[LAK on r2SCAN geometries] a-InGaZnO4 cooled at a rate of 3 × 10¹² K/s, O atom (bonded to 1 In, 1 Ga and 2 Zn; 2.87 Å from the defect) at an O vacancy holding two H (charge +2; as one H on metal and a hydroxyl; the missing O was bonded to 3 Ga; nearest metals Ga at 1.6 Å, Ga at 2.1 Å, Ga at 2.7 Å, Ga at 2.9 Å and In at 3.4 Å) (remark: such values missed their lab check; a learned potential made the glass; includes a lasting rearrangement of the glass): ¹⁷O quadrupolar coupling constant C_Q = -2.88 MHz